* the reaction cyclo[C(CH3)(CHC(CH3)(O))OSi]* → SiC(CH3)(CHC(CH3)(O))(O)* on Rh(100): rev-vdW-DF2 (remark: this method missed its lab check; further bonds break past the saddle) activation barrier relative to the adsorbed reactant 2.12 eV
* the gas-phase ligand exchange Cu(iPr-amd) + TiCl4 → CuCl + Ti(iPr-amd)Cl3, iPr-amd: N,N'-diisopropylacetamidinate: collision theory for hard spheres 5 Å across (remark: not checked against measurements; no saddle was found, and the real rate may be far lower; the pair may be trapped as a complex) decadic logarithm of an upper limit on the reaction rate constant in cm³ per molecule per second at 100 °C in the high-pressure limit -9.7, decadic logarithm of an upper limit on the reaction rate constant in cm³ per molecule per second at 200 °C in the high-pressure limit -9.6, decadic logarithm of an upper limit on the reaction rate constant in cm³ per molecule per second at 300 °C in the high-pressure limit -9.6, decadic logarithm of an upper limit on the reaction rate constant in cm³ per molecule per second at 400 °C in the high-pressure limit -9.5
* bare amorphous Al2O3, ligand transfer O* + COF2 → O-COF* + F*, which hands F to a top Al atom (originally bonded to 3 O), 1.11 nm² cell: r2SCAN+rVV10 (remark: not checked against measurements; a higher saddle may lie on the way; one patch of a glass that a learned potential made; the saddle covers only a later part of the step) Ea from the adsorbed state 0.30 eV, ETS − E_separated reactants -1.14 eV
* interstitial H in amorphous In2O3 (in cells of 150 atoms), charge -1, hydroxyl O bonded to In at 2.16, 2.18 and 2.34 Å, next O at 1.5 Å from H: r²SCAN (remark: a learned potential made the glass; this method's wavenumbers just missed their lab check) O-H stretching vibration wavenumber without anharmonic correction 2636 1/cm, O–H bond length 1.018 Å, QTAIM charge of H 0.64 e
* polar orthorhombic (Pca21) ZrO2 with La on 6.25% of the cation sites and Mo on 3.12% of the cation sites, stress-free, one quasi-random Zr29La2MoO64 cell, uniform polarization reversal through the tetragonal structure: GGA-PBEsol (remark: the same calculation in r2SCAN+rVV10 missed its lab check; real films switch at far lower fields) intrinsic coercive field for forward switching, from the steepest slope of the energy path 13.7 MV/cm, Ec,int from the path's maximum slope, backward direction 10.5 MV/cm
* α-cristobalite SiO2(101) surface with 4.9 single silanol groups per nm², band of the O-H stretch of hydrogen-bonded OH bonded to Si (one mode per cell) at the reacting site before the step O-Hf(OMe)3* + H2S → O-Hf(OMe)2(SH)* + MeOH (earlier: Hf(OMe)4 monomer binds at O-H and loses OMe as MeOH), 1.6 nm² supercell: GGA-PBEsol (remark: such values missed their lab check in r2SCAN+rVV10) harmonic normal-mode frequency 3215 1/cm
* calcium difluoride (CaF2) in #225, diffusion of Ca-site Mg via Ca vacancies, path: the lowest for long-range travel, charge -2: DD-r2SCAN (remark: not checked against measurements) lowest principal value of the migration dipole tensor, P_saddle − ⟨P_ground⟩ with the ground state averaged over its orientations (positive when it dilates the lattice) -2.5 eV, intermediate principal component of the activation elastic dipole, saddle point minus orientation-averaged ground state (positive if it expands the crystal) 8.5 eV, max. principal value of the migration dipole tensor, transition state minus orientational average of the ground state (> 0 for expansion) 14.9 eV
* gas-phase reaction of SiHCl3 and Si(CH3)3(N(CH3)2) yielding SiCl3N(CH3)2 and SiH(CH3)3: ωB97M-V//ωB97X-D3(BJ) (remark: not checked against measurements) H(TS) − H(separated reactants) at 298 K on the singlet (S = 0) surface 98.4 kJ/mol
* a shorted capacitor of polar (Pca21) Hf0.5Zr0.5O2 (111) between Rh(111) electrodes, 6 cation planes thick, ordered alloy, fcc Rh strained to fit the film, abrupt single-domain model, polarization counted from cubic fluorite, polarized from bottom to top, with one O vacancy just under cation plane 3 from the bottom (by its place in the cubic fluorite), on a site that is threefold in the bulk, one per 45 Å², neutral cell, planes counted from the interface that the polarization points away from: r2SCAN+rVV10 (remark: not checked against measurements; the defect may be spread over several sites) average cation charge from Bader analysis in cation layer 1 2.53 e, average cation charge from Bader analysis in cation layer 2 2.67 e, average cation charge from Bader analysis in cation layer 3 2.66 e, average cation charge from Bader analysis in cation layer 4 2.67 e, average cation charge from Bader analysis in cation layer 5 2.67 e, average cation charge from Bader analysis in cation layer 6 2.53 e
* Si2H6* → SiH3SiH2* + H* on the Si-terminated TaSi2(10-12) surface with 7.9 CH3O/nm² preadsorbed, 1.53 nm² surface supercell: harmonic transition-state theory on rev-vdW-DF2 (remark: this method missed its lab check on clean surfaces' barriers; the layer has a lower arrangement that the search missed; the surface itself rearranges; counts from the reactant's rearranged layer; the top may be too high, as its layer is in a higher form than the reactant's; the search may have missed a lower arrangement of the layer; may include a further rebuilding of the surface; the barrier may be far too high, as the top wasn't joined to the reactant; any barrier to entering the layer is left out; no saddle, as the path falls straight to the products) log10 of the reactive uptake coefficient at 300 °C, excluding site blocking by the layer -8.3
* clean In0.5Ga0.5As(110) surface, C atom (bonded to 3 H and C) of intact adsorbed acetic acid, coverage = 0.69/nm2: r2SCAN ΔSCF on r2SCAN+rVV10 geometries (remark: not checked against measurements; the alloy is an ordered stand-in) C 1s BE shift (reference: C attached to C and 3 H in AcOH vapor) -0.83 eV, initial-state contribution to the C 1s core-level shift relative to C bonded to 3 H and C in gas-phase AcOH 0.90 eV, C 1s final-state shift vs. C with 3 H and one C as nearest neighbors in AcOH vapor -1.73 eV
* a-In–Ga–Zn–O with cation ratio In:Ga:Zn = 3:2:1, O atom (bonded to 2 In and 1 Ga; to 2 In and 2 Ga without the defect; 2.58 Å from the defect) at interstitial H (charge -1; as H on metal; nearest metals Ga at 1.7 Å, In at 2.1 Å, In at 2.1 Å, In at 2.9 Å and Ga at 3.2 Å): LAK on r2SCAN geometries (remark: such values missed their lab check; a learned potential made the glass; usually not the lowest form at this charge) C_Q(¹⁷O) 2.42 MHz
* luzonite Ga3AlAs4 in #215, Mn incorporated on the Ga sublattice (Mn_Ga), alloy with an ordered atomic arrangement: DD-RSH-CAM (remark: a further charge may be stable; this method missed its lab check) most positive stable charge 0.00 e, lowest stable charge state -1 e
* a shorted capacitor of polar (Pca21) Hf0.5Zr0.5O2 (001) between Ti-ended TiN(111) electrodes, 8 cation planes thick, ordered alloy, rock-salt TiN strained to fit the film, abrupt single-domain model, polarization counted from cubic fluorite, with W in place of the metal of the electrode's first plane at its top interface, polarized away from the top interface: LDA on r2SCAN+rVV10 geometries (remark: the same calculation in HSE06 missed its lab check; the film became distorted at an interface) electron Schottky barrier height with polarization pointing away from the interface 1.06 eV, EC − EF at the interface that the polarisation points towards 0.29 eV, hole barrier height for polarization directed away from the interface 2.89 eV, depth of the valence-band maximum below the electrode Fermi level (P toward the interface) 3.66 eV
* free-standing (100) slab of polar orthorhombic (Pca21) ZrO2 with 3 cation layers, bulk polarization along c, pristine surfaces: r2SCAN+rVV10 (remark: not checked against measurements; it may have no barrier to the lower form; only metastable) mean d(M–O_2c) on the higher-E_vac face 1.97 Å, avg. O Bader charge (bound to 2 cations, higher-E_vac face) -1.20 e, mean d(M–O_3c) on the higher-E_vac face 2.16 Å, avg. O Bader charge (bound to 3 cations, higher-E_vac face) -1.36 e
* 4H-carborundum, native C interstitial neighboring Sc incorporated on the Si sublattice (C_i–Sc_Si), k-type Si site, M = 1 μB (q = 0), M = 0 μB (q = -1), metastable structure at q = -1: HISS + one-dimensional multiphonon theory with HSE06 coupling (remark: from an extrapolated curve; other routes probably dominate; such values missed their lab check badly, and real capture can be far faster) hole capture cross section by direct multiphonon emission at room temperature for the defect in charge state -1 1.1e-21 cm²
* ZnO (P63mc) with Bi on 6.25% of the Zn sites (2.6×10²¹ cm⁻³), periodic array of neutral dopants, at the undoped r2SCAN lattice, no spin-orbit coupling: TASK on r2SCAN geometries (remark: the same calculation in HSE06 missed its lab check) optical effective mass along the c axis (undoped host, rigid bands, same electron concentration) 0.545 m₀, m_opt,⊥c (undoped host, RBA, matched electron concentration) 0.567 m₀
* subsurface F_i in ZrSi2(021) (Si termination), lattice axes ordered c < a < b, 1.6 F/nm², most favourable site in the top 2.58 Å: rev-vdW-DF2 (remark: this method missed its lab check on pure metals) reaction energy for HF(g) → F(absorbed) + ½ H2(g) (negative if exothermic) 1.00 eV, energy relative to the adsorbed state F* 2.43 eV
* ferroelectric Pca2_1 ZrO2(001) film sandwiched between W(110) electrodes under short-circuit conditions, 8 cation planes thick, bcc W strained to fit the film, abrupt single-domain model, polarization counted from cubic fluorite, with 1/2 O added and 1/2 H added for each outermost cation at its top interface, polarized away from the top interface, planes counted from the interface that the polarization points away from: r2SCAN+rVV10 (remark: not checked against measurements) LDOS at EF (cation plane 7) 0.0077 per eV per cation, LDOS at EF (cation plane 8) 0.20 per eV per cation
* SiO2 on a Si(001) substrate, Si dangling bond (backed by three Si, a centre of the Pb family) near the interface, 0.9 Å into the Si from interface 1, total charge 0, reaction: Si-Cl + H2O → Si-OH + HCl: r2SCAN+rVV10 + transition-state theory with a kT/h prefactor (remark: one path at one site in one model; not checked against measurements) log10 of the forward rate constant (s⁻¹) from the ZPE-corrected barrier at 125 °C -4.8, log10 of the forward rate constant (s⁻¹) from the ZPE-corrected barrier at 400 °C 2.6
* ferroelectric orthorhombic (Pca2_1) ZrO2(001) sandwiched between short-circuited Co-terminated CoSi2(001) electrodes, 8 cation planes thick, fluorite-type CoSi2 strained to fit the film, abrupt single-domain model, polarization counted from cubic fluorite, polarized from bottom to top, with one O moved from the film's outermost layer into the electrode at the bottom interface, one per 53 Å², neutral cell: r2SCAN+rVV10 (remark: this method missed its lab check) total-energy change for uptake of that oxygen atom by the electrode 2.55 eV
* 2H-molybdenum(IV) telluride, Sc incorporated on the Mo sublattice (Sc_Mo), chemical potentials referenced to the elemental phases: rev-vdW-DF2 with HSE06 band edges (remark: not checked against measurements) formation energy (EF = Eg/2) -0.80 eV, thermodynamically stable charge state at EF = E_VBM + Eg/2 -1 e
* reaction Ni(CO)4* → Ni(CO)3* + CO* on Ni-terminated δ-Ni2Si(100) (axes b < a < c) precovered with 3.8 CO per nm², 1.05 nm² surface supercell: r2SCAN+rVV10//rev-vdW-DF2 (remark: the same calculation in rev-vdW-DF2 missed its lab check on clean surfaces' barriers; the layer rearranges into a higher form than its reference, and a lower one may exist; it may split as it lands; only an estimate, as no saddle converged) activation barrier relative to the adsorbed reactant 0.04 eV
* aqueous-phase reaction of H3PO4, aided by H3O⁺, with the silicon nitride model compound Si(NHSiH3)(NH2)2-NH2 to break the Si–N bond, cluster + 3 explicit waters, 1 mol dm⁻³ etchant as a preassociated complex, alternative path no. 2, associative: r2SCAN-D4/SMD//B3LYP-D4 (remark: this method missed its lab check; ωB97M-V's Si-N barriers are far below those from measured etch rates) activation free energy at 25 °C (largest rise from the reactants or any earlier minimum) 44.8 kJ/mol